Simulation summary

Cd₅S₃Se₂ [C2], neutral Vac(Cd) (site 1 of 3), supercell size: 30 atoms, reference: pure elements
functional: PET-OMat-S+D3(BJ) (machine-learned potential)
formation enthalpy: 3.3 eV

HgCd₂MgS₄ [P3m1], neutral S(Hg), supercell size: 32 atoms, reference: pure elements
functional: DFT-HSE06
remark: doubtful: it includes the strain energy of another functional's geometry
formation enthalpy: 1.9 eV

CsH₄MnO₂F₄ [C2/c], neutral Vac(H) (site 2 of 2), supercell size: 24 atoms, reference: pure elements
functional: DFT-HSE06
remark: doubtful: it includes the strain energy of another functional's geometry
formation enthalpy: 2.4 eV

Cu₂YLaO₂Te₂ [P4mm], neutral Cu(Y), supercell size: 32 atoms, reference: pure elements
functional: MACE-MPA-0+D3(BJ) (machine-learned potential)
formation enthalpy: 7.2 eV

HfMg₂O₄ [I4₁/amd], neutral Vac(O), supercell size: 28 atoms, reference: pure elements
functional: MACE-MPA-0 (machine-learned potential)
formation enthalpy: 6.9 eV

TlIn4I5 [Immm], neutral Cu interstitial, 30-atom cell, from the pure elements
functional: DFT-r2SCAN
formation enthalpy: 2.2 eV

BiPtBaO₆ [P312], neutral Hᵢ, supercell size: 27 atoms, reference: pure elements
functional: DFT-HSE06
remark: doubtful: it includes the strain energy of another functional's geometry
formation enthalpy: -2.5 eV

SnPbLa₂O₆ [R3], neutral Vac(Sn), supercell size: 40 atoms, reference: pure elements
functional: mBEEF
remark: doubtful: it includes the strain energy of another functional's geometry
formation enthalpy: 5.3 eV

Ga₃PdRh₂Sc₃ [P31m], neutral Ga(Rh), supercell size: 27 atoms, reference: pure elements
functional: rev-vdW-DF2
remark: doubtful: it includes the strain energy of another functional's geometry
formation enthalpy: 0.6 eV

MgPt5Ga [P4/mmm], neutral Mg vacancy, 28-atom cell, from the pure elements
functional: DFT-HSE06
remark: doubtful: it includes the strain energy of another functional's geometry
formation enthalpy: 3.8 eV

AlGaPt₂Sr₂ [C2/c], neutral Vac(Ga), supercell size: 24 atoms, reference: pure elements
functional: DFT-HSE06
remark: doubtful: it includes the strain energy of another functional's geometry
formation enthalpy: 1.5 eV

RuScSr₂O₆ [C2/m], neutral Oᵢ, supercell size: 30 atoms, reference: pure elements
functional: DFT-PBEsol
remark: not the ground state
formation enthalpy: 1.3 eV